Simulation summary

Q: What does r2SCAN with the RPA's correction give for a neutral vacancy on the Pt sublattice in intermetallic PrPt5 (P6/mmm, hexagonal)?
A: The energy of a vacancy of Pt with the RPA's correction is 1.51 eV.

Task: estimate the r2SCAN with the RPA's correction result for a neutral vacancy on the Pt sublattice in L12 TiPt3 (Pm-3m, cubic).
Answer: energy of a vacancy of Pt with the RPA's correction 2.20 eV